{"formula": "lanthanum manganese iron sulfide La₃MnFeS₇", "sg": "P6₃", "xc": "r2SCAN meta-GGA", "me* (DOS) [m_e]": 22, "effective density of states at the conduction band edge at 300 K [per cm³]": 2.6e+21, "energy of the next same-spin conduction band above the lowest conduction band [eV]": 0.00, "valence-band hole effective mass [m_e]": 6.2, "hole DOS effective mass [m_e]": 9.4, "valence-band effective DOS at 300 K [per cm³]": 7.2e+20}
{"formula": "Ba2PdAg3In4", "sg": "P-4m2", "xc": "r2SCAN meta-GGA", "ε2^inter(0.5 eV)": 57, "ε2^inter(0.75 eV)": 48, "ε2^inter(1 eV)": 32, "ε2^inter(1.25 eV)": 31, "ε2^inter(1.5 eV)": 24, "ε2^inter(2 eV)": 11}
{"formula": "BaEuCu2Se2F2", "sg": "P4mm", "xc": "r2SCAN meta-GGA", "spacing between the uppermost valence band and the next one of like spin [eV]": 0.00, "energy offset to the valence-band maximum of the other spin channel [eV]": 1.30}
{"formula": "MgAl intermetallic", "sg": "P4/mmm", "xc": "r2SCAN meta-GGA", "ε2^inter(3 eV)": 7.0, "ε2^inter(5 eV)": 1.3}
{"formula": "sodium lithium iron oxide Na₂Li₃FeO₄", "sg": "Pnnm", "xc": "r²SCAN+U shifted to the HSE06 gap", "refractive index at 589 nm for light polarized along a": 1.75, "n (E ∥ b, λ = 589 nm)": 1.73, "refractive index nc at 589 nm": 1.75}
{"formula": "Ag₂HgICl₃", "sg": "Cm", "xc": "HSE06 hybrid DFT", "theoretical minimum direct band gap [eV]": 2.22, "theoretical fundamental gap including spin–orbit effects [eV]": 2.04, "theoretical smallest same-k valence-to-conduction gap with SOC [eV]": 2.09}
{"formula": "potassium gallium antimonide K₃Ga₂Sb₂", "sg": "Immm", "xc": "r²SCAN+rVV10", "average QTAIM charge of K [e]": 0.75, "average QTAIM charge of Ga [e]": -0.12, "average QTAIM charge of Sb [e]": -1.02}
{"formula": "SnIrTe", "sg": "P21", "xc": "r2SCAN meta-GGA", "average QTAIM charge of Sn [e]": 0.73, "average QTAIM charge of Ir [e]": -0.78, "average QTAIM charge of Te [e]": 0.05}
{"formula": "Er3CuSiS7", "sg": "P63", "xc": "r2SCAN meta-GGA", "principal component of the electric field gradient at the copper site [×10²¹ V/m²]": 9.48, "asymmetry parameter of the electric field gradient at Cu": 0.00, "magnitude of CQ(Cu) [MHz]": 50.5, "highest pure quadrupole resonance frequency of copper [MHz]": 25.2, "principal component of the electric field gradient at the silicon site [×10²¹ V/m²]": -0.85, "asymmetry parameter of the electric field gradient at Si": 0.00}
{"formula": "ScMg5Rh6", "sg": "Cmmm", "xc": "r2SCAN meta-GGA", "optical reflectivity R at 450 nm [%]": 50, "optical reflectivity R at 550 nm [%]": 55, "optical reflectivity R at 633 nm [%]": 54, "optical reflectivity R at 650 nm [%]": 54}
{"formula": "bismuth antimonide Bi₅Sb₇", "sg": "Cm", "xc": "HSE06 hybrid DFT", "theoretical band gap [eV]": 0.00}
{"formula": "Sc₃Zn₂ intermetallic", "sg": "P4/mmm", "xc": "r2SCAN meta-GGA", "ε2^inter(0.5 eV)": 36, "ε2^inter(0.75 eV)": 23, "ε2^inter(1 eV)": 18, "ε2^inter(1.25 eV)": 19, "ε2^inter(1.5 eV)": 18, "ε2^inter(2 eV)": 15}
{"formula": "SrCrN3", "sg": "Cmcm", "xc": "r2SCAN meta-GGA", "magnitude of CQ(Cr) [MHz]": 8.46, "highest pure quadrupole resonance frequency of chromium [MHz]": 4.25}
{"formula": "Cu₂RhTeO₆", "sg": "P-1", "xc": "r²SCAN+U", "enthalpy of formation [eV/atom]": -0.89}
{"formula": "CaPtSn₂ intermetallic", "sg": "P2₁/m", "case": "119Sn Mössbauer spectrum", "xc": "r2SCAN meta-GGA", "⟨δ⟩ relative to CaSnO₃ or SnO₂ [mm/s]": 1.83}
{"formula": "zinc-blende BeS", "sg": "F-43m", "xc": "HSE06 hybrid DFT", "theoretical band gap [eV]": 4.09, "observed": "band gap = 5.5 eV"}